DFT results

Q: What does HSE06 ΔSCF on r²SCAN geometries give for a metal with a share of the trapped electrons at interstitial H (charge -1; with two electrons trapped on metals) in low-density a-InGaZnO<sub>4</sub> (ρ = 5.24 g/cm³) (remark: not checked against measurements; a learned potential made the glass; some sites may ionize in a larger cell; most sites include a lasting rearrangement of the glass; most sites are probably less stable than at charge +1)?
A: The Zn 2p ΔBE spread (1σ over the 5 selected sites that are Zn) is 0.34 eV.

Task: estimate the HSE06 ΔSCF on r²SCAN geometries result for a random atom in amorphous In-Ga-Zn-O (In:Ga:Zn = 1:1:2) (defect-free) (remark: not checked against measurements; a learned potential made the glass).
Answer: 1σ spread of the Zn 2p core-level binding-energy shift over 16 sites 0.29 eV, average Zn 2p chemical shift for zinc bonded to 4 O (11 sites, relative to the mean zinc binding energy in the defect-free film) -0.11 eV and average Zn 2p chemical shift for zinc bonded to 5 O (5 sites, relative to the mean zinc binding energy in the defect-free film) 0.11 eV